## Y₃Se₂SF₃ (No. 155)
r2SCAN+D3(BJ) results
mean electronic relative permittivity: 5.715
long-wavelength refractive index (mean over directions): 2.391